Computed values

## α-cristobalite SiO2(101) with 4.9 single silanols per nm², band of the antisymmetric N-C stretch of CH3 bonded to N (mixed with the rock of CH3 bonded to N; the lower in wavenumber of 2 such; one mode per cell) at the reacting site after the step O-H* + HfCp(NMe2)3 → O-Hf(C5H5)(NMe2)2* + HNMe2, 1.6 nm² cell
rev-vdW-DF2 results
remark: the product may have lower forms
d_avg of the bonds involved in the stretching mode: 1.467 Å

## bare β-Si3N4(0001), band of the antisymmetric C-H stretch of CH3 bonded to Si (the lower in wavenumber of 2 such; one mode per cell) at the reacting site after the step SiMe3(NMe2) → SiMe3* + NMe2*, 1.5 nm² cell
PBEsol results
remark: the product may have lower forms
d_avg of the bonds involved in the stretching mode: 1.105 Å

## Si(100)-(2×1) with the dangling bond of each dimer atom saturated by H, band of the C-O stretch of O bonded to C and Ir (mixed with the C-C stretch of CH bonded to two C; the higher in wavenumber of 2 such; 2 modes per cell) at the reacting site after the step Si-H* + Ir(acac)3 → Si-Ir(acac)2* + Hacac, simulation cell of 1.2 nm²
r2SCAN+rVV10 results
remark: the product may have lower forms
d_avg of the bonds involved in the stretching mode: 1.281 Å
axial component of the bond's Cartesian interatomic force constant: 40.3 eV/Å²
proportion of the band due to the named motion: 59 %

## bare Ru(0001) surface, band of the Ti-N stretch of N bonded to two C and Ti (one mode per cell) at the reacting site after the step Ti(NMe2)4 → Ti(NMe2)3* + NMe2*, simulation cell of 1.0 nm²
PBEsol results
remark: the product may have lower forms
d_avg of the bonds involved in the stretching mode: 1.926 Å